DFT-r2SCAN gives an O atom (neighbours Ga at 1.83 Å (which has 4 O), Zn at 1.87 Å (3 O), In at 2.16 Å (4 O); 2.63 Å from the defect) at an O vacancy holding two H (charge +1; as H2; the missing O was bonded to 1 In, 1 Ga and 1 Zn; nearest metals In at 2.1 Å, Zn at 2.4 Å, Zn at 2.9 Å, Ga at 3.0 Å and Ga at 3.2 Å) in amorphous InGaZnO4 (cooled at 3 K/ps) (remark: a learned potential made the glass; it may ionize in a larger cell; this form is never the stable one in HSE06) a net s spin on the atom (in its PAW sphere) of 0.011 electrons and a net p spin on the atom (in its PAW sphere) of 0.037 electrons.